DFT results

Crystal & Space group & System & Theory & Remark & Result \\
\hline
Li₂CuAl & No. 216 & - & RPA on RPBE's orbitals, for r2SCAN's lowest face & - & RPA surface energy 0.90 J m⁻² \\
Na₂Te₂O₇ & No. 74 & - & DD-r2SCANH with spin-orbit coupling & - & computed E_gap 4.2 eV \\
Sc₂SnTe₄ & No. 12 & - & r2SCAN+rVV10 & - & ΔEf -1.1 eV per atom \\
LiInTeSe & No. 24 & - & r2SCAN+rVV10 & - & computed E_gap 2.0 eV \\
Sr₃CdO₄ & No. 65 & - & HSE06 hybrid DFT & - & computed Eg (direct) 3.80 eV; computed Eg (with SOC) 3.61 eV \\
Ta2V2C3 & R-3m & (10-17) surface & r2SCAN meta-GGA & - & surface energy 2.0 J m⁻² \\
Cd₂GaPN₄ & No. 82 & - & derived from a search for surface states (r2SCAN) & may differ on a face or cut of like energy & fraction of the bulk semilocal band gap retained at the surface 69 % \\
Ca₁₅SnGe₁₆O₄₈ & No. 8 & - & r2SCANh & - & computed E_gap 1.9 eV \\